crystal & space group & theory & result \\
\hline
Li2Ag2SO & Immm & SevenNet-0 (machine-learned potential) & formation enthalpy -0.82 eV/atom \\
ZrSSe & P$\bar{3}$m1 & rev-vdW-DF2 & a-axis length 3.714 Å; c-axis length 11.97 Å; mass density 4.697 g/cm³; average nearest-neighbor distance 2.607 Å; mean interlayer d-spacing 5.986 Å \\